Computed values

transition-state theory on HSE06-D3(BJ)//r2SCAN+rVV10 predicts that the reaction [C2H5S]* + Mo(CO)6 → [C2H5S]Mo(CO)5* + CO at a full inhibitor layer of ethanethiol (bound by EtSH + OH* → C2H5S* + H2O; 4.5 per nm²) on a-Al₂O₃ (7.2 OH/nm²) (cell footprint 1.11 nm², gas pressure set to 10 Pa) (remark: not checked against measurements; one patch of a glass that a learned potential made; the slab has a lower form; with estimated vibrations) has a common logarithm of the net per-site reaction rate in s⁻¹ at 150 °C, competition from other reactions ignored of -8.8, a common logarithm of the net per-site reaction rate in s⁻¹ at 250 °C, competition from other reactions ignored of -7.1 and a common logarithm of the net per-site reaction rate in s⁻¹ at 350 °C, competition from other reactions ignored of -5.9. transition-state theory on rev-vdW-DF2//r2SCAN+rVV10 predicts that the reaction O-H* + Hf(NEtMe)4 → O-Hf(NEtMe)3* + HNEtMe (Hf(NEtMe)4 = tetrakis(ethylmethylamido)hafnium) on methylated amorphous SiO₂ as a model for SiOCH, with 2.8 Si–CH₃ nm⁻² and 1.4 OH nm⁻² (cell footprint 1.45 nm², gas pressure set to 10 Pa) (remark: this method missed its lab check on sticking probabilities; an upper limit; no saddle was found; one patch of a glass that a learned potential made; the slab may have a lower form) has a common logarithm of the net per-site reaction rate in s⁻¹ at 150 °C, competition from other reactions ignored of 4.1, a common logarithm of the net per-site reaction rate in s⁻¹ at 250 °C, competition from other reactions ignored of 4.1, a common logarithm of the net per-site reaction rate in s⁻¹ at 350 °C, competition from other reactions ignored of 4.0 and a common logarithm of the net per-site reaction rate in s⁻¹ at 450 °C, competition from other reactions ignored of 4.0. transition-state theory on rev-vdW-DF2//r2SCAN+rVV10 predicts that the reaction N-H* + HfCl4 → N-HfCl3* + HCl at a full inhibitor layer of butyltrihydroxysilane (bound by Si(nBu)(OH)3 + NH2* → SiC4H11O3* + NH3; 3.4 per nm²), less one molecule per cell, on amorphous Si₃N₄, surface groups: 4.3 NH₂/nm² + 4.3 NH/nm² (cell footprint 1.16 nm², gas pressure set to 10 Pa) (remark: not checked against measurements; an unconfirmed saddle; its edge-sharing tetrahedra may be unusually reactive; one patch of a glass that a learned potential made; the reference layer relaxed to a lower form; the separated products may be too high; the slab has a lower form; with estimated vibrations) has a common logarithm of the net per-site reaction rate in s⁻¹ at 150 °C, competition from other reactions ignored of -9.4, a common logarithm of the net per-site reaction rate in s⁻¹ at 250 °C, competition from other reactions ignored of -5.1 and a common logarithm of the net per-site reaction rate in s⁻¹ at 350 °C, competition from other reactions ignored of -4.0. transition-state theory on r2SCAN+rVV10 predicts that the reaction [S]* + Mo(NMe2)4 → NMe2* + [S]Mo(NMe2)3* (Mo(NMe2)4 = tetrakis(dimethylamido)molybdenum) at a full inhibitor layer of butanethiol (bound by BuSH → C4H9* + S* + ½ H2; 2.7 per nm²), less one molecule per cell, on bare W(110) (1.48 nm² cell, gas at 10 Pa) (remark: not checked against measurements; from a constrained structure, not a true saddle; the product can fall back, so it assumes a further step that takes 1 s; the top may be a constrained point on the way into the layer; with estimated vibrations) has a common logarithm of the net per-site reaction rate in s⁻¹ at 150 °C, competition from other reactions ignored of -5.7, a common logarithm of the net per-site reaction rate in s⁻¹ at 250 °C, competition from other reactions ignored of -8.0 and a common logarithm of the net per-site reaction rate in s⁻¹ at 350 °C, competition from other reactions ignored of -9.6.